Computed values

## gas-phase dissociation GaMe(OH) → Ga(OH) + CH3
r²SCAN-D4//ωB97X-D3(BJ) results
remark: not checked against measurements
bond dissociation energy (BDE) at 0 K: 0.92 eV

## L12 YPd3 (space group Pm-3m)
RPBE + Boltzmann transport with electron-phonon scattering results
remark: the same calculation in r2SCAN missed its lab check on Hall coefficients for a constant mean free path
low-field Hall coefficient R_0 at T = 295 K: 1.77 ×10⁻¹⁰ m³/C
295 K carrier Hall mobility (phonon scattering only): 22 cm2/V·s

## non-crystalline In–Ga–Zn oxide with [In]:[Ga]:[Zn] = 2:2:1, H atom (neighbours Zn at 1.59 Å (which has 2 O), In at 2.30 Å (5 O); nearest O at 2.52 and 2.73 Å) at interstitial H (charge -1; as H on metal; nearest metals Zn at 1.6 Å, In at 2.3 Å, In at 2.6 Å, Ga at 3.4 Å and In at 3.6 Å)
HSE06 on r²SCAN geometries results
remark: such values missed their lab check, which had only other elements; a learned potential made the glass; usually not the lowest form at this charge
electric quadrupole coupling constant C_Q of the ²H nucleus: 0.065 MHz
quadrupolar asymmetry parameter η_Q: 0.12

## the reaction Rh(CH2CHCH2)3* + O* → Rh(CH2CHCH2)2* + CH2CHCH2O* on Rh(111)
optB88-vdW//rev-vdW-DF2 results
remark: the same calculation in rev-vdW-DF2 missed its lab check; a lower path, on which other bonds change too, may exist; only an estimate, as no saddle converged
ΔE‡ from the separately adsorbed reactants: 0.19 eV